Calculated properties

Ag(111) slab, initially bare, with Cl surface coverage of 10.4 atoms per square nanometre, cell area 0.86 nm²; r²SCAN+rVV10 (remark: a rebuilt layer, which a real surface needn't reach; from a provisional projection); mean ICOHP of the intact back bonds to Ag before the modification (surface Ag bonded to 2 Cl of the added atoms) -0.62 eV; mean ICOHP of the intact back bonds to Ag after the modification (surface Ag bonded to 2 Cl of the added atoms) -0.57 eV